r2SCAN ΔSCF on r2SCAN+rVV10 geometries predicts that a surface Zr atom (bonded to 7 O, and to O of the adsorbate; 1.2 Å below the adsorbate-free surface's top heavy atom) beside intact adsorbed dicobalt hexacarbonyl tert-butylacetylene on hydroxyl-covered monoclinic ZrO2(-111) with a bridging OH density of 4.5 × 10¹⁴ cm⁻² (surface concentration Γ = 0.75 nm⁻²) (remark: its lab check passed, but had no case like this; at best metastable, as a reacted form is lower; less sure for a transition metal in a compound) has a Zr 3d5/2 CLS in the initial-state approximation, relative to the substrate peak of 0.49 eV.